Calculated properties

crystal  case  method  remark  log10 of the uptake rate on Mo(110) over that on hydroxylated Si3N4 at 400 °C  log10 of the uptake rate on Mo(110) over that on hydroxylated Si3N4 at 550 °C
bare Mo(110) versus β-Si3N4(0001) with 6.0 OH and 6.0 NH per nm²  initial uptake of MoCl5 after the inhibitor ethanol (100 Pa; a layer with a one-molecule gap in each cell wherever it stays), partial pressure of the precursor: 10 Pa  transition-state theory on r2SCAN+rVV10 (no better than guessing on published processes)  this method missed its lab check on sticking probabilities; first steps on ideal surfaces, not a film's selectivity; the slab has a lower form; this approach missed its lab check on selectivity; uptake on Mo(110) is rough; uptake on hydroxylated Si3N4 may be too high  4.8  4.7